DFT results

KTi(SO4)2·H2O (P21/m) by r2SCAN+U → electron effective mass along the b axis 1.4 m_e
BaCu4Ga2 (I4/mcm) by r2SCAN → reflectance dip wavelength 420 nm, reflectance at the dip minimum 44 %
Al3Pt4Mg (Pmma) by r2SCAN → avg. Bader charge (Mg) 1.64 e, avg. Bader charge (Pt) -1.98 e, avg. Bader charge (Al) 2.09 e
WNpTlO6 (Cm) by r2SCAN+U → avg. Bader charge (Tl) 0.83 e, avg. Bader charge (Np) 2.78 e, avg. Bader charge (W) 3.24 e, avg. Bader charge (O) -1.14 e
Ru2BaO8 (C2/m) by r2SCAN → volume per atom 16 Å^3/atom
SnPtSe4 (C2/m) by r2SCAN+rVV10 shifted to the HSE06 gap → refractive index n (λ → ∞) 3.58, high-frequency dielectric constant 12.8, refractive index at 589 nm 4.75, optical anisotropy Δn in the long-wavelength limit 0.216, refractive-index anisotropy at 589 nm 0.282, direct absorption onset at α = 1 μm⁻¹ 1.66 eV
Al5MgY6 (Cmmm) by r2SCAN → Vzz at the Mg nucleus -0.09 ×10²¹ V/m², η of the EFG at Mg 0.86, magnitude of CQ(Mg) 0.428 MHz, highest-frequency Mg NQR line 0.116 MHz
BiSn3Au4Ba2 (P-4m2) by r2SCAN → CIE 1976 lightness 77, CIE a* 2, CIE b* 1, colour coordinate C* (CIELAB) 2